Computed values

Formula	Case	Functional	Remark	Shift of the top interface's electron barrier from the stoichiometric interface's [eV]
ferroelectric o-phase (Pca21) ZrO<sub>2</sub> (001) layer between two grounded Ti-terminated TiN (111) contacts	8 cation planes thick, rock-salt TiN strained to fit the film, abrupt single-domain model, polarization counted from cubic fluorite, with 1 O removed for each outermost cation at its top interface, polarized toward the top interface	PBEsol on r²SCAN+rVV10 geometries	not checked against measurements; a band edge is near the Fermi level in r2SCAN+rVV10, so carriers may spill into the film; electrons in the film probably pin an interface's barrier; the film became distorted at an interface; a band edge is near the Fermi level in r2SCAN+rVV10, so carriers may spill into the film in the reference capacitor; electrons in the film probably pin an interface's barrier in the reference capacitor	-0.10
shorted metal-ferroelectric-metal structure of Pca2_1 Hf<sub>0.5</sub>Zr<sub>0.5</sub>O<sub>2</sub>(001) with W(110) as top and bottom electrodes	8 cation planes thick, ordered alloy, bcc W strained to fit the film, abrupt single-domain model, polarization counted from cubic fluorite, with Mg in place of all the outermost cations and 1 O removed for each outermost cation at its top interface, polarized toward the top interface	r²SCAN+rVV10	not checked against measurements; the film became distorted at an interface	0.29
a shorted capacitor of polar (Pca21) Hf0.5Zr0.5O2 (001) between Mo(110) electrodes	8 cation planes thick, ordered alloy, bcc Mo strained to fit the film, abrupt single-domain model, polarization counted from cubic fluorite, with W in place of all the outermost cations and 1 O added for each outermost cation at its top interface, polarized away from the top interface	r²SCAN+rVV10	not checked against measurements; the film became distorted at an interface	0.84
Pca2_1 Hf<sub>0.5</sub>Zr<sub>0.5</sub>O<sub>2</sub>(111) ferroelectric capacitor with Rh(111) electrodes under short-circuit boundary conditions	6 cation planes thick, ordered alloy, fcc Rh strained to fit the film, abrupt single-domain model, polarization counted from cubic fluorite, with 1/2 N added for each outermost cation at its top interface, polarized toward the top interface	LDA on r²SCAN+rVV10 geometries	not checked against measurements	0.19
Mo(110)/w-Al<sub>0.67</sub>Sc<sub>0.33</sub>N(0001)/Mo(110) capacitor in short circuit	8 cation planes thick, ordered alloy with zigzag chains of the rarer cation, bcc Mo strained to fit the film, single domain, with Mg in place of all the outermost cations at its top interface, polarized toward the top interface	PBEsol on r²SCAN+rVV10 geometries	not checked against measurements; an interface reacted	-0.39
shorted metal-ferroelectric-metal structure of Pca2_1 HfO<sub>2</sub>(001) with W(110) as top and bottom electrodes	8 cation planes thick, bcc W strained to fit the film, abrupt single-domain model, polarization counted from cubic fluorite, with 1/2 O removed for each outermost cation at its top interface, polarized away from the top interface	RPBE on r²SCAN+rVV10 geometries	not checked against measurements	-0.02
ferroelectric o-phase (Pca21) Hf<sub>0.5</sub>Zr<sub>0.5</sub>O<sub>2</sub> (001) layer between two grounded Ti-terminated TiN (111) contacts	thickness 8 cation planes, ordered alloy, rock-salt TiN strained to the film's in-plane lattice, abrupt single-domain, P relative to the cubic fluorite reference, top interface reduced by 1/6 O per outermost cation, P oriented toward the top interface	RPBE on r²SCAN+rVV10 geometries	not checked against measurements; a band edge is near the Fermi level in r2SCAN+rVV10, so carriers may spill into the film; electrons in the film probably pin an interface's barrier; the reference film became distorted at an interface	-0.05